Task: estimate the DFT-PBEsol result for Fe2CoMnB4 (Pm, no. 6).
Answer: DOS within ~0.2 eV of EF 0.577 states/eV per atom, electron spin polarization in an energy window around EF -63.60 % and maximum local spin moment 1.638 μ_B

Task: estimate the rev-vdW-DF2 result for HfMoSTe3 (P3m1, no. 156).
Answer: DOS within ~0.2 eV of EF 0.348 states/eV per atom

Q: What does DFT-PBE give for SiSn (I-4m2, no. 119)?
A: The DOS within ~0.2 eV of EF is 0.416 states/eV per atom and the average band velocity magnitude at EF is 12.19 10⁵ m/s.

Q: What does DFT-PBEsol give for murashkoite (FeP) (-3% (010) biaxial strain, out-of-plane dimension fixed) (remark: doubtful)?
A: The DOS within ~0.2 eV of EF is 0.364 states/eV per atom.

Task: estimate the DFT (LDA) result for Cd4CBr4 (I4/mmm) (remark: doubtful).
Answer: DOS within ~0.2 eV of EF 0.024 states/eV per atom

Task: estimate the DFT-PBEsol result for TiNbAlC (P-3m1, no. 164).
Answer: DOS within ~0.2 eV of EF 0.308 states/eV per atom

Task: estimate the DFT-PBEsol result for Fe2Pt3Pd3 (P4mm).
Answer: DOS within ~0.2 eV of EF 1.064 states/eV per atom, electron spin polarization in an energy window around EF -41.47 % and maximum local spin moment 3.214 μ_B

Task: estimate the DFT-r2SCAN result for Ti3AlC (Pm-3m) (at 4 GPa).
Answer: DOS within ~0.2 eV of EF 0.527 states/eV per atom

Q: What does DFT-PBE give for NiCuAl6 (P-6m2) (on the lattice of NiAgAl6)?
A: The DOS within ~0.2 eV of EF is 0.506 states/eV per atom.

Q: What does SCAN give for Ge3Si2C (P3m1, no. 156) ((0001) in-plane biaxial strain of -1.5%)?
A: The DOS within ~0.2 eV of EF is 0.082 states/eV per atom.

Task: estimate the DFT-PBE result for Hf2Zr2C3N (R-3m, no. 166) (-3.6% (0001) biaxial strain, out-of-plane dimension fixed).
Answer: DOS within ~0.2 eV of EF 0.159 states/eV per atom, energy difference ΔE with respect to the unstrained lattice 65.06 meV atom⁻¹ and ⟨σ∥⟩ (tension positive) -24.63 GPa

Q: What does WC give for PbSiGe2 (R3m, no. 160) (under uniaxial strain of +1.6% in the [0001] direction)?
A: The DOS within ~0.2 eV of EF is 0.160 states/eV per atom and the average band velocity magnitude at EF is 6.494 10⁵ m/s.